DFT results

HSE run on Al7InN8 in Cm, Mg_{In}, an ordered alloy, with the pure elements as reservoirs (remark: not checked against measurements) finished: E_form (EF at midgap) = -1.46 eV, ground-state defect charge for EF − EV = Eg/2 = -1 e, ΔEf(q = 0) with the Fermi energy at the VBM = 0.16 eV, ΔEf(q = -1) with the Fermi energy at the VBM = 0.81 eV
PBE0-D3(BJ) run on gaseous MgCp2(AsH3) finished: dipole moment of the molecule, μ = 0.71 D, E_HOMO = -6.43 eV, theoretical HOMO-LUMO separation = 6.07 eV, zero-point energy (ZPE) = 499.6 kJ mol⁻¹, standard entropy S° at 298 K = 527 J/(mol K), harmonic wavenumber of the strongest infrared band = 798 cm^-1
PBEsol + Landauer transport run on Ti-terminated rock-salt TiN(111) barrier layer of 7 atomic planes between fcc Rh(111) leads, listed from the bottom up, matched at 9:7:9 surface cells, strained by up to 1.2%, each crystal's close-packed rows turned from the last one's by 19° then 19°, the two leads twinned (remark: the same calculation in r2SCAN missed its lab check on sharp joins of pure metals; an idealized interface) finished: area-specific resistance = 1.56 fΩ m², mean probability of electron backscattering at the interface = 77.2 %, Landauer conductance per unit area = 0.4966 ×10¹⁵ S/m²
r2SCAN+rVV10//rev-vdW-DF2 run on the reaction CH3CH2CHC* → CH3CHCHC* + H* on Co(0001) (remark: the same calculation in rev-vdW-DF2 missed its lab check) finished: activation barrier relative to the adsorbed reactant = 0.74 eV
scalar-relativistic PBE0 run on neutral Ar atom interacting with a neutral Pb atom in vacuum, lowest electronic state found, head-on collision, by centre-of-mass energy (remark: not checked against measurements; lacks spin-orbit coupling, which matters here) finished: apsis of the collision at 1 eV = 2.382 Å, apsis of the collision at 3 eV = 2.107 Å, apsis of the collision at 10 eV = 1.784 Å, apsis of the collision at 30 eV = 1.483 Å, apsis of the collision at 100 eV = 1.155 Å
transition-state theory with Eckart tunneling on ωB97M-V//ωB97X-D3(BJ) run on homogeneous gas reaction WOCl4 + H2O → W(OH)2Cl4 (addition route) (remark: not checked against measurements; may be far slower at low pressure) finished: decadic logarithm of the reaction rate constant in cm³ per molecule per second at 100 °C in the high-pressure limit = -25.8, decadic logarithm of the reaction rate constant in cm³ per molecule per second at 200 °C in the high-pressure limit = -23.3, decadic logarithm of the reaction rate constant in cm³ per molecule per second at 300 °C in the high-pressure limit = -21.5, decadic logarithm of the reaction rate constant in cm³ per molecule per second at 400 °C in the high-pressure limit = -20.3
ωB97X-D3(BJ) run on gas-phase ligand exchange Ru(CH3)Cp(CO)2 + AlH3 → RuH(CH3)(CO)2 + AlH2Cp finished: d(Ru-C) for the reacting bond of reactant 1 = 2.25 Å, Mayer bond order of the first reactant's reacting ruthenium–carbon bond = 1.84, Hirshfeld charge q_Ru in reactant 1 = 0.33 e, R_Al–H (reacting bond in reactant 2) = 1.59 Å, MBO of the reacting Al–H bond in reactant 2 = 0.95, q(Al) (Hirshfeld, second reactant) = 0.49 e
GGA-PBEsol run on GaN (wurtzite), Yb content 8.33% of cation sites, stress-free, one quasi-random Ga44Yb4N48 cell (remark: not checked against measurements) finished: a-axis lattice constant = 3.229 Å, cell length c = 5.215 Å
HSE run on monoclinic zirconium dioxide in P21/c, Pt_{Zr}, in its lowest form at each charge (remark: not checked against measurements) finished: (2-/0) transition level above the valence band = 2.93 eV, pressure coefficient of ε(0/-2) − EV = 18 meV/GPa, pressure coefficient of EC − ε(0/-2) = -22 meV/GPa
r2SCAN+rVV10//rev-vdW-DF2 run on Magnéli phase Ti5O9 (remark: not checked against measurements; its phonons are doubtful; open d shells are described poorly without a U; a lower electronic state may exist) finished: ΔfH at T = 298 K, harmonic, referenced to Ti(s) + O2(g) at p(O2) = 1 bar = -3.334 eV/atom
one-shot HSE06 on r2SCAN+rVV10 orbitals and geometries run on a free-standing (11-20) film of 10 cation layers cut from wurtzite (P63mc) AlN, with 1 NH3 taken up on each face per 27 Å² cell (remark: not checked against measurements; sensitive to the arrangement of H) finished: Δ(E_vac − E_VBM) relative to the bare film (bulk VBM, mean of the two faces) = -0.27 eV
LAK on r2SCAN geometries run on amorphous In-Ga-Zn oxide (In:Ga:Zn = 3:1:2), O atom (bonded to 2 In and 2 Zn; 3.62 Å from the defect) at an O vacancy holding one H (charge +1; as H on metal; the missing O was bonded to 2 In, 1 Ga and 1 Zn; nearest metals In at 2.0 Å, In at 2.2 Å, Ga at 2.3 Å, Zn at 2.9 Å and Ga at 3.3 Å) (remark: such values missed their lab check; a learned potential made the glass) finished: ¹⁷O quadrupole coupling constant (C_Q) = 2.40 MHz